Simulation summary

DFT (r2SCAN) predicts that ScNbTc4 (F-43m, no. 216) has a bulk modulus B of 233 GPa. r2SCAN+U gives Cs2ScVF6 (I4/mmm, no. 139) a magnetic moment of 0.00 Bohr magnetons per atom. DFT (r2SCAN) gives PuNi2Si2 (I4/mmm) an average volume per atom of 15.0 Å3/atom. r2SCAN+U gives RbCr2F6 (C2/c, no. 15) an average volume per atom of 15.5 Å3/atom.